Computed values

monoclinic AuAg₂SI (P2₁); the learned potential PET-MAD, at its own relaxed structure and not DFT's; average atomic volume at the MLIP-relaxed geometry: 26.32 Å^3/atom; formation energy E_f from a purely MLIP-based relaxation: -0.187 eV per atom; MLIP E_hull (MLIP-relaxed structure): 2 meV atom⁻¹